Simulation summary

Calculations on In5AlAs6 (space group Cm) (-1.5% uniaxial strain along [100]) with DFT (r2SCAN) yield an energy relative to the unstrained cell of 1.760 meV/atom and a uniaxial stress, positive in tension of -1.370 GPa.
Calculations on Cu1 Mg2 O3 (space group Immm, no. 71) (+1.6% strain applied along the [010] axis) with WC yield a density of states within about 0.2 eV of the Fermi level of 0.484 states/eV per atom, a spin polarisation near the Fermi level of -69.13 % and a largest spin moment on one atom of 0.555 μB.
With DFT (r2SCAN), we obtain for ordered Mg0.5Zn0.5O (space group P-6m2, no. 187) (+0.8% strain applied along the [0001] axis) an energy relative to the unstrained cell of 0.318 meV/atom and a uniaxial stress, positive in tension of 1.322 GPa.
With SevenNet-l3i5 (machine-learned potential), we obtain for K1 Nb1 O6 Sr1 Zr1 (space group F-43m, no. 216) (remark: without LO-TO splitting) a top optical phonon of 842 cm-1.
Calculations on La1 O6 Sb1 Sc2 (space group R32, no. 155) (at 16 GPa) with DFT (PBEsol) yield a volume of 12 Å³/atom.
Calculations on C1 N4 Si2 (space group P21/m, no. 11) with DFT (r2SCAN) yield a calculated smallest direct gap of 2.768 eV.
With vdW-DF2, we obtain for Au4 C2 F3 N3 (space group P-62m, no. 189) an energy of formation of 0.4 eV/atom.
Calculations on Li7 Mg1 (space group P-6m2, no. 187) with DFT (PBEsol) yield a bulk modulus of 16 GPa.
Calculations on C15 HfV2 (space group Fd-3m, no. 227) with DFT-LDA yield a density of states within about 0.2 eV of the Fermi level of 2.220 states/eV per atom.
With DFT (PBEsol), we obtain for ordered In0.2Ga0.8P (space group I-4, no. 82) (remark: doubtful) a mean electron mass of 0.10 m_e.
Calculations on InGa5Al2Se8 (space group P3m1) with r2SCAN+D3(BJ) yield a mean electron mass of 0.55 m_e.
As measured, Al1 N1 (P63mc) has a bulk modulus of 210 GPa (wurtzite, derived from measured elastic constants). With DFT (PBE), we obtain for Al1 N1 a bulk modulus of 193 GPa.
Calculations on a freestanding sheet of Ba3 O4 Sn1 (uniaxial strain of +1% parallel to the shortest primitive vector) with LAK (remark: doubtful) yield an ionization energy of 3.7 eV.
With DFT-LDA, we obtain for Ni2 Pt1 Ru1 Si4 (space group Pm, no. 6) (biaxial ε_∥ = +1.6%, (001) plane) a volume of 13 Å³/atom.
Calculations on Hg2 Se1 Te4 Zn3 (space group Imm2, no. 44) (biaxial ε_∥ = -3%, (001) plane) with DFT-LDA yield a mean in-plane stress, positive in tension of -1.901 GPa.
With DFT (PBEsol), we obtain for ordered In0.5Al1.5O3 (space group R3, no. 146) (under biaxial strain of +2% in the (0001) plane, other dimensions fixed) a static permittivity of 13.